Computed values

* MoPt2Ag (P4/mmm): r2SCAN meta-GGA density of states within about 0.2 eV of the Fermi energy 0.545 states/eV per atom, average Fermi velocity 5.648 10⁵ m/s, direction-averaged ω_p 5.970 eV, unscreened plasma energy in the basal plane 6.104 eV, ħω_p,c 5.693 eV, (ρλ)_avg over directions 9.296 10⁻¹⁶ Ω m²
* CaScTiPt2 (I-4m2): r2SCAN meta-GGA density of states within about 0.2 eV of the Fermi energy 0.814 states/eV per atom, direction-averaged ω_p 2.970 eV, unscreened plasma energy in the basal plane 2.986 eV, ħω_p,c 2.938 eV, (ρλ)_avg over directions 16.75 10⁻¹⁶ Ω m², in-plane ρλ product 16.93 10⁻¹⁶ Ω m²
* B2 PdAl (No. 221), under biaxial strain of +2.4% in the (001) plane, other dimensions fixed: DFT-LDA density of states within about 0.2 eV of the Fermi energy 0.321 states/eV per atom, average Fermi velocity 10.42 10⁵ m/s, strain energy E_s 17.10 meV/atom, average of the two in-plane principal stresses (tension taken as positive) 7.956 GPa
* Cd2SnSiAs4 (No. 121): r2SCAN meta-GGA density of states within about 0.2 eV of the Fermi energy 0.048 states/eV per atom
* RhPt2Sn (No. 123), uniaxial strain ∥ [110]: -2.4%: r2SCAN meta-GGA density of states within about 0.2 eV of the Fermi energy 0.648 states/eV per atom, average Fermi velocity 3.080 10⁵ m/s, strain energy E_s 8.885 meV/atom, uniaxial tensile stress (negative in compression) -7.718 GPa
* PbWF6 (No. 225), keeping the CaWF6 lattice: MS-PBEl (remark: doubtful: the average over energy may be far from the value at the Fermi level itself, and can even change the other way) density of states within about 0.2 eV of the Fermi energy 1.950 states/eV per atom
* Ta4Au (No. 87), under biaxial strain of +2% in the (110) plane, other dimensions fixed: HSE06 hybrid DFT density of states within about 0.2 eV of the Fermi energy 0.706 states/eV per atom, strain energy E_s 19.15 meV/atom, average of the two in-plane principal stresses (tension taken as positive) 8.147 GPa
* Zr5Li (No. 123): DFT-LDA density of states within about 0.2 eV of the Fermi energy 1.073 states/eV per atom
* Hf2CN (Pmmn): DFT (PBEsol) density of states within about 0.2 eV of the Fermi energy 0.191 states/eV per atom
* V5Mo (P-3m1), +2.4% biaxial strain in the (0001) plane: OFR2 density of states within about 0.2 eV of the Fermi energy 1.377 states/eV per atom, average of the two in-plane principal stresses (tension taken as positive) 3.136 GPa
* BaSrPdAl (No. 160): DFT-LDA density of states within about 0.2 eV of the Fermi energy 0.952 states/eV per atom, average Fermi velocity 3.204 10⁵ m/s
* NbRh2Hg (No. 139), under biaxial strain of +2% in the (001) plane, other dimensions fixed: DFT (PBEsol) density of states within about 0.2 eV of the Fermi energy 0.443 states/eV per atom, average Fermi velocity 5.296 10⁵ m/s, strain energy E_s 17.36 meV/atom, average of the two in-plane principal stresses (tension taken as positive) 8.450 GPa
* Ru3Si2 (P-3m1): DFT (PBEsol) density of states within about 0.2 eV of the Fermi energy 1.033 states/eV per atom, G_VRH 70.77 GPa, Young's modulus E in the Hill approximation 192.9 GPa, elastic constant C11 348.3 GPa, elastic constant C12 209.4 GPa, elastic constant C13 166.4 GPa
* ZrPd3 (No. 139), keeping the TaPd3 lattice: r2SCAN meta-GGA density of states within about 0.2 eV of the Fermi energy 0.342 states/eV per atom, average Fermi velocity 5.352 10⁵ m/s, direction-averaged ω_p 4.546 eV, unscreened plasma energy in the basal plane 4.521 eV, ħω_p,c 4.593 eV, (ρλ)_avg over directions 15.94 10⁻¹⁶ Ω m²
* BaPdZn2Si (No. 107): HSE06 hybrid DFT density of states within about 0.2 eV of the Fermi energy 0.385 states/eV per atom
* CrAu8 (No. 139): MN15-L density of states within about 0.2 eV of the Fermi energy 0.267 states/eV per atom, DOS spin polarization near E_F -10.50 %, maximum atom-resolved spin moment 4.108 μB
* Ag4Zn2InGa (No. 65), uniaxial strain ∥ [001]: +0.75%: DFT (PBEsol) density of states within about 0.2 eV of the Fermi energy 0.278 states/eV per atom
* TaB (Cmcm), +4.5% shear strain between [100] and [010]: r2SCAN meta-GGA density of states within about 0.2 eV of the Fermi energy 0.197 states/eV per atom, average Fermi velocity 6.846 10⁵ m/s, strain energy E_s 17.64 meV/atom, shearing stress 11.25 GPa
* MnCo2Al (No. 225), biaxially strained by +1.2% in the (111) plane: DFT (PBEsol) density of states within about 0.2 eV of the Fermi energy 0.545 states/eV per atom, average Fermi velocity 1.613 10⁵ m/s, DOS spin polarization near E_F 80.66 %, maximum atom-resolved spin moment 2.615 μB, strain energy E_s 4.821 meV/atom, average of the two in-plane principal stresses (tension taken as positive) 5.614 GPa
* NbWVC3 (Cm): HSEsol density of states within about 0.2 eV of the Fermi energy 0.379 states/eV per atom
* WSiC2 (No. 160): r2SCAN-L density of states within about 0.2 eV of the Fermi energy 0.397 states/eV per atom, average Fermi velocity 3.384 10⁵ m/s
* Ta2Ru2IrCo3 (No. 12): DFT (PBEsol) density of states within about 0.2 eV of the Fermi energy 0.971 states/eV per atom, G_VRH 146.1 GPa, Young's modulus E in the Hill approximation 376.1 GPa, ν_H 0.287, longitudinal acoustic velocity (polycrystalline average) 5.767 km s⁻¹, aggregate shear-wave velocity V_S 3.153 km s⁻¹
* HfW2NbSi4 (No. 6): TM density of states within about 0.2 eV of the Fermi energy 0.408 states/eV per atom
* rock-salt hafnium nitride, uniaxial strain ∥ [111]: -2.4%: HISS+SOC density of states within about 0.2 eV of the Fermi energy 0.237 states/eV per atom, average Fermi velocity 13.15 10⁵ m/s, strain energy E_s 7.871 meV/atom, uniaxial tensile stress (negative in compression) -9.285 GPa
* L21 NbRu2Al, uniaxial strain ∥ [111]: +1%: DFT (PBEsol) density of states within about 0.2 eV of the Fermi energy 0.079 states/eV per atom, strain energy E_s 1.314 meV/atom, uniaxial tensile stress (negative in compression) 2.958 GPa
* Hf2Al (No. 139): r2SCAN meta-GGA density of states within about 0.2 eV of the Fermi energy 0.373 states/eV per atom, average Fermi velocity 6.009 10⁵ m/s, direction-averaged ω_p 4.307 eV, unscreened plasma energy in the basal plane 4.910 eV, ħω_p,c 2.729 eV, (ρλ)_avg over directions 17.08 10⁻¹⁶ Ω m²
* CaAuAl (No. 129): OFR2 density of states within about 0.2 eV of the Fermi energy 0.498 states/eV per atom
* BaCaZnAg (No. 38): vdW-DF2 density of states within about 0.2 eV of the Fermi energy 0.751 states/eV per atom, average Fermi velocity 3.817 10⁵ m/s
* CaAuInGa (C2/m), at 3 GPa: HSE06 hybrid DFT density of states within about 0.2 eV of the Fermi energy 0.238 states/eV per atom
* MgScNi4 (No. 216): LAK density of states within about 0.2 eV of the Fermi energy 0.726 states/eV per atom
* SrTi2Pt2 (No. 139): vdW-DF-C09 density of states within about 0.2 eV of the Fermi energy 0.671 states/eV per atom
* Si5C (P3m1), on the lattice of Ge5C: r2SCAN meta-GGA density of states within about 0.2 eV of the Fermi energy 0.050 states/eV per atom